DFT results

| Crystal | Symmetry | Case | Functional | Remark | Result |
|---|---|---|---|---|---|
| monoclinic V₂Si₂O₇ | C2/m | - | GAM | - | highest spin magnetic moment among all atomic sites 1.999 μ_B |
| monoclinic ZrTi₂WC₄ | C2/m | - | TPSS | doubtful: it includes the strain energy of another functional's geometry | ΔHf -0.77 eV per atom |
| TaRuSi | Pnma | - | GGA-PBEsol | without LO-TO splitting | ω_max(Γ) 428 cm⁻¹ |
| Ni3AgAl4 | R3m | (11-20) surface, 5.4 Å film | SevenNet-0 (machine-learned potential) | - | specific surface energy 1.06 J/m2 |
| rhombohedral CdZn₃Se₂Te₂ | R3m | (112̄0) facet, t_film = 6.3 Å | HSE | - | valence band maximum below the vacuum level 5.99 eV |
| NiAs-type TiSe | P6₃/mmc | In_Ti defect, 1-in-18 replacement | r2SCAN+D3(BJ) | - | near-Fermi-level density of states (DOS, window half-width ≈ 0.4 eV) 0.660 states/eV per atom |
| tetragonal Cu₂InAlTe₄ | I4̄ | (100) facet, t_film = 15.2 Å | r2SCAN+D4 | - | calculated smallest valence-to-conduction band gap at the same k-point 1.176 eV |
| hR24-WB₃ | - | (101̄0) facet, t_film = 7.5 Å | r2SCAN+SOC | - | work function Φ 5.52 eV |
| CaB2SiO6 | R-3 | S substituting for O, 16.7% S | r2SCAN+D4 | - | calculated largest Eg near the Fermi energy 4.412 eV; calculated occupied-unoccupied gap 4.412 eV |
| cubic Ba₂FeBiO₆ | Fm3̄m | - | r²SCAN | not the ground state | near-Fermi-level density of states (DOS, window half-width ≈ 0.2 eV) 0.086 states/eV per atom; spin polarization around the Fermi energy 56.40 %; highest spin magnetic moment among all atomic sites 2.833 μ_B |
| tetragonal Mg₄VO₅ | I4/m | - | GGA-PBEsol | not the ground state | wavenumber of the lowest-lying optical phonon at the Brillouin zone centre (negative if imaginary) 251.3 cm⁻¹ |
| orthorhombic MnFe₄ | Fmmm | (001) facet, t_film = 9.9 Å | rMS-RPBEl | - | work function Φ 4.62 eV |
| HfTa2N | P4/nmm | (100) surface, 6.5 Å film | r²SCAN | - | near-Fermi-level density of states (DOS, window half-width ≈ 0.2 eV) 0.746 states/eV per atom |
| monoclinic KICl₂ | C2/c | (001) facet, t_film = 8.7 Å | sX-LDA | - | calculated E_gap 3.26 eV |
| BaIn | Cmcm | (001) surface, 5.5 Å film | r²SCAN | - | near-Fermi-level density of states (DOS, window half-width ≈ 0.2 eV) 1.041 states/eV per atom |
| trigonal PtPbAsO₆ | P312 | neutral V_O defect, pure-element reservoirs, 27-atom supercell | MACE-MPA-0 (machine-learned potential) | - | E_f 1.84 eV |
| tetragonal Ba₂Ag₃ZnAl₄ | P4̄m2 | neutral V_Zn defect, periodic cell with 40 atoms | GGA-PBEsol | - | near-Fermi-level density of states (DOS, window half-width ≈ 0.4 eV) 0.638 states/eV per atom |
| tetragonal GdIr₂Si₂ | I4/mmm | Zn_Si defect, 1-in-10 replacement | r²SCAN | not the ground state | substitution energy E_sub 1.29 eV |
| Ag3Sn | P63/mmc | (0001) surface, 7.1 Å film | GGA-PBEsol | - | specific surface energy 0.79 J/m2 |
| tetragonal Ba₁₂AlZn₂ | I4/m | - | PET-OMAD-S (machine-learned potential) | - | elastic-constant Debye temperature TD 115.2 K |
| hexagonal CaCdPb | P6̄2m | (101̄0) facet, t_film = 13.3 Å | GGA-PBEsol | - | near-Fermi-level density of states (DOS, window half-width ≈ 0.2 eV) 0.380 states/eV per atom |
| triclinic In₅As₂P₂Sb | P1 | - | r²SCAN | - | cell volume per atom 28.5 Å^3/atom |
| monoclinic HfTiS₄ | P2₁ | (001) facet, t_film = 12.2 Å | BLYP | - | EA 4.30 eV |
| orthorhombic Al₂B₄N₃P₃ | C222 | neutral V_N defect (next to 2 B), pure-element reservoirs, 48-atom supercell | GGA-PBEsol | - | E_f 3.81 eV |